Calculated properties

| compound | space group | system | theory | remark | result |
|---|---|---|---|---|---|
| beta-Ga2O3 | C2/m | Ca on Ga's site next to Fe on Ga's site, charge -1, spin 5/2, on the Ga site with 6 O at a mean 2.00 Å and the Ga site with 6 O at a mean 2.00 Å, about C1 symmetry, nucleus: O with 2 Ga at 1.82 to 1.92 Å and 1 Fe at 1.98 Å, 1.98 Å from the atom with the most spin | PBEsol on HSE06 geometries | - | a_iso(¹⁷O) -13.8 MHz; uniaxial hyperfine constant b of the oxygen-17 nucleus (A∥ = a + 2b) -2.28 MHz; net spin within the atom's Voronoi cell 0.155 electrons |
| polar orthorhombic (Pca21) Hf0.5Zr0.5O2 with Be on 3.12% of the cation sites and compensating vacancies on 1.56% of the O sites | - | clamped to the polar phase's (111) plane at -2% biaxial strain, in its own lowest orientation, one quasi-random Zr16Hf15BeO63 cell | HSE06 on r2SCAN+rVV10 geometries | not checked against measurements | energy of the highest filled state with respect to the polar Pca2_1 film's, with the anions as the alignment reference 0.00 eV; conduction-band-minimum shift from the polar Pca21 film's value, anion-aligned 0.00 eV |
| reaction ZrF4(g) + 4 SiH2Cl2(g) → ZrSi2(s) + 2 SiF2(g) + 8 HCl(g), per ZrF4 consumed | - | - | rev-vdW-DF2 | this method missed its lab check, putting depositions too far uphill | electronic reaction energy ΔEr 8.12 eV; free energy change of the reaction at 200 °C, 1 bar of each gas 4.89 eV; free energy change of the reaction at 300 °C, 1 bar of each gas 4.26 eV; free energy change of the reaction at 400 °C, 1 bar of each gas 3.62 eV |
| single adatom of Ni at a step of type A (square microfacet) on Rh(111) | - | - | DFT-PBEsol | the same calculation in r2SCAN+rVV10 missed its lab check on metal adatoms | adatom adsorption energy at the lower step edge, referenced to the isolated atom (negative if bound) -5.327 eV |
| bare monoclinic HfO2(001) | - | surface Hf atom (bonded to 5 O, and to F of the adsorbate; 0.9 Å below the adsorbate-free surface's top heavy atom; one of 2 alike) beside reacted F2 (split into 2 × F (on Hf)), coverage 0.95 per nm² | PBEsol ΔSCF on r2SCAN+rVV10 geometries | its lab check passed, but had no case like this; the surface is metastable, as it has a lower form; its calibration, in a metal, may not carry over; other products may be lower; less sure for a transition metal in a compound | Hf 4f7/2 binding energy (referenced to the vacuum level of the adsorbate-free surface, calibrated to one measured line) 22.12 eV |
| cleavage of the SiH(OH)-Si backbond by NH2O⁻ in water on an edge of the H-capped Si10 cage model of Si(100) | - | 3 extra explicit H2O, [etchant] = 1 M, associative pathway | ωB97M-V/SMD//B3LYP-D4 | this method missed its lab check | contribution of the gas-phase electronic energy to Δ‡G at T = 25 °C 41.2 kJ/mol; continuum solvation contribution to the Gibbs energy of activation at 25 °C 5.6 kJ/mol; ZPE part of the Gibbs barrier (25 °C) -6.2 kJ/mol; ΔH_therm contribution to ΔG‡(25 °C) -1.4 kJ/mol; entropic component of the activation free energy (−TΔS, 25 °C) 3.4 kJ/mol |
| water-induced splitting of the Si–N linkage of SiF3-N(SiH3)2 (a molecular model of silicon nitride) in aqueous media | - | no further explicit waters, etchant at 1 mol/L, associative path | LC-ωPBE-D3(BJ)/SMD//B3LYP-D4 | this method missed its lab check | Gibbs energy ΔG of the post-reactive complex relative to the reactants at infinite separation (25 °C) -8.4 kJ/mol |
| WCl6* dissociation into WCl5* and Cl* on the Si-terminated (112) surface of tetragonal WSi2 with 4.8 preadsorbed I atoms per nm² | - | supercell area of 1.24 nm² | RPBE//rev-vdW-DF2 | the saddle has no imaginary mode on a rigid slab; the layer rearranges into a higher form than its reference, and a lower one may exist | ETS relative to the gas-phase reactant 1.53 eV |